According to RPBE//r2SCAN+rVV10, the reaction O-H* + Sn(OMe)4 → O-Sn(OMe)3* + MeOH (first ligand exchange) on hydroxylated rutile SnO2(110) (4.7 terminal OH nm⁻², 4.7 bridging OH nm⁻²) (periodic surface cell, 1.29 nm²) (remark: not checked against measurements; other bonds change too; sensitive to the slab's thickness) has an adsorption energy prior to reaction, negative for binding of 0.19 eV, a reaction energy ΔE, separated reactants → separated products of 0.39 eV, an E_rxn with the gaseous product still adsorbed, relative to the separated reactants of 0.55 eV and a desorption energy of the gas-phase product of -0.17 eV.

According to DD-r2SCAN, Sn on Si's site next to Zn on Si's site in diamond cubic Si [Fd-3m] (net spin 0 μB at charge 0 and 1 μB at charge -1) (remark: such values missed their lab check) has a Franck–Condon energy EFC in final charge state 0, from the ground-state geometry of initial charge state -1 of 0.09 eV, a SHR in charge state 0, from the geometry of charge state -1 of 3.8, a ħΩ (charge 0, 0/-1 configuration coordinate) of 23 meV, a Franck–Condon energy EFC in final charge state -1, from the ground-state geometry of initial charge state 0 of 0.10 eV, a SHR in charge state -1, from the geometry of charge state 0 of 3.9 and a ħΩ (charge -1, 0/-1 configuration coordinate) of 24 meV.